First-principles data

the GeSi<sub>3</sub> (100) surface in C2/m (hydrogen-terminated film, 12.6 Å thick) was studied in AM05, where its VBM depth below vacuum equals 4.49 eV.
The (11-20) surface of PbSiGe2 in R3m (4.2 Å film) was studied in DFT (PBEsol), where its VBM depth below vacuum equals 4.71 eV.
Within HSE06+D3(BJ), the CdHg<sub>2</sub>Te<sub>3</sub> (010) surface in Imm2 (d<sub>slab</sub> = 13.8 Å) is found to have a VBM depth below vacuum of 5.45 eV.
Within DFT (PBEsol), a sheet of InS is found to have a VBM depth below vacuum of 6.42 eV.
the Tl<sub>2</sub>CdGeTe<sub>4</sub> (100) surface in I-42m (d<sub>slab</sub> = 12.5 Å) was studied in DFT (PBEsol), where its VBM depth below vacuum equals 5.09 eV.
Within DFT (PBEsol), the SnSiO<sub>4</sub> (100) surface in Pmn2<sub>1</sub> (d<sub>slab</sub> = 7.5 Å) (remark: doubtful: the cell's symmetry or starting geometry may have kept it from a lower structure) is found to have a VBM depth below vacuum of 6.30 eV.
Within vdW-DF-cx, a 2D slab of WSSe in P-3m1 (2 monolayers) is found to have a VBM depth below vacuum of 5.74 eV.
the Ge<sub>2</sub>STe (010) surface in Cm (d<sub>slab</sub> = 9.9 Å) was studied in DFT (PBEsol), where its VBM depth below vacuum equals 4.74 eV.
Within r2SCAN meta-GGA, the PbSnTe<sub>2</sub> (110) surface in P4/mmm (d<sub>slab</sub> = 12.7 Å) is found to have a VBM depth below vacuum of 4.32 eV.
the Pb<sub>3</sub>C<sub>2</sub>Ge (11-20) surface in P3m1 (d<sub>slab</sub> = 6.0 Å) was studied in DFT-LDA, where its VBM depth below vacuum equals 4.00 eV.
Within DFT-LDA, the zinc-blende SiGe (110) surface (hydrogen-terminated film, 15.9 Å thick) is found to have a VBM depth below vacuum of 4.57 eV.
the RbO<sub>3</sub>Br (11-20) surface in R3m (d<sub>slab</sub> = 9.2 Å) was studied in PBE0@PBE, where its VBM depth below vacuum equals 8.12 eV.
The (11-20) surface of CdMnS2 in R3m (4.1 Å film) was studied in DFT (PBE) (remark: not the ground state), where its VBM depth below vacuum equals 4.84 eV.
the beta-NaFeO2-type MgSiN<sub>2</sub> (100) surface (d<sub>slab</sub> = 13.2 Å) was studied in DFT (PBEsol), where its VBM depth below vacuum equals 4.86 eV.
Within DFT-LDA, the LiInTe<sub>2</sub> (11-20) surface in P3m1 (d<sub>slab</sub> = 9.0 Å) is found to have a VBM depth below vacuum of 5.57 eV.
Experiment gives AlAs (F-43m) an ionisation energy of 6 eV. Within DFT (PBEsol), the AlAs (110) surface (d<sub>slab</sub> = 10.0 Å) is found to have a VBM depth below vacuum of 5.35 eV.